Computed values

## inward-diffusion transition state of P at the stepped Rh(211) surface, 1.4 P atoms/nm², between its most stable site on the surface and that 2.15 to 4.3 Å deep
rev-vdW-DF2 results
max. host atom displacement: 0.86 Å
elastic energy of the host crystal: 3.18 eV

## atomic N on the Si-terminated C49-TiSi2(021) surface, axes a < c < b, the most weakly bound atom of an adsorbed layer of 4.9 N atoms/nm² (4 per cell), with the others left on the surface, most stable site
rev-vdW-DF2 results
remark: the real surface would probably be partly covered by its own adatoms
maximum host-atom displacement induced by all N atoms in the cell: 0.36 Å
E_strain of the host lattice (whole cell, due to all N atoms): 1.05 eV

## subsurface interstitial Cl under the Si-terminated IrSi(011) surface, axes b < a < c, 1.3 Cl atoms/nm², most stable site up to 2.15 Å deep
rev-vdW-DF2 results
remark: a host atom moved far off its site; metastable, as a structure with a displaced host atom lies over 1 eV lower
max. host atom displacement: 1.45 Å
elastic energy of the host crystal: 4.36 eV